ZnBeO2 [Pna2_1] / a fit to the RPA's screening (on r2SCAN's bands) / inverse range of the dielectric screening 1.48 Å⁻¹
ScAl3C3 [P6_3/mmc] / a fit to the RPA's screening (on r2SCAN's bands) / inverse range of the dielectric screening 1.35 Å⁻¹
Mg5Sn2Se3I8 [P-3m1] / a fit to the RPA's screening (on r2SCAN's bands) / inverse range of the dielectric screening 1.14 Å⁻¹
NaBa4Lu3H6O6 [R-3] / a fit to the RPA's screening (on r2SCAN's bands) / inverse range of the dielectric screening 1.28 Å⁻¹
NbO(PO4) [P4/n] / a fit to the RPA's screening (on r2SCAN's bands) / inverse range of the dielectric screening 1.38 Å⁻¹
Bi2OF4 [C2/c] / a fit to the RPA's screening (on r2SCAN's bands) / inverse range of the dielectric screening 1.36 Å⁻¹
BiAlO3 [Pmc21] / a fit to the RPA's screening (on r2SCAN's bands) / inverse range of the dielectric screening 1.39 Å⁻¹
Sr4GeTe2 [I-42d] / a fit to the RPA's screening (on r2SCAN's bands) / inverse range of the dielectric screening 1.15 Å⁻¹
Zn5In4Ga4S17 [I-4] / a fit to the RPA's screening (on r2SCAN's bands) / inverse range of the dielectric screening 1.25 Å⁻¹
HgGeSiO5 [C2/c] / a fit to the RPA's screening (on r2SCAN's bands) / inverse range of the dielectric screening 1.44 Å⁻¹
Ga4As2O9 [P2/m] / a fit to the RPA's screening (on r2SCAN's bands) / inverse range of the dielectric screening 1.36 Å⁻¹
BeSiAs2 [Pca2_1] / a fit to the RPA's screening (on r2SCAN's bands) / inverse range of the dielectric screening 1.23 Å⁻¹
YSbO3 [P2_1/c] / a fit to the RPA's screening (on r2SCAN's bands) / inverse range of the dielectric screening 1.31 Å⁻¹
silicon diselenide (SiSe2) [P2_1/c] / a fit to the RPA's screening (on r2SCAN's bands) / inverse range of the dielectric screening 1.19 Å⁻¹
BeScAlO4 [Pnma] / a fit to the RPA's screening (on r2SCAN's bands) / inverse range of the dielectric screening 1.46 Å⁻¹
Os2ZrSi [Fm-3m] / a fit to the RPA's screening (on r2SCAN's bands) / inverse range of the dielectric screening 1.54 Å⁻¹